Calculated properties

Ba2SrAl2As4 in C2/m; PET-OMAD-S (machine-learned potential); volume per atom: 27 Å3/atom
CuNiO2 in C2/m, -1% biaxial strain in the (001) plane; DFT (r2SCAN) (remark: doubtful); volume per atom: 9 Å3/atom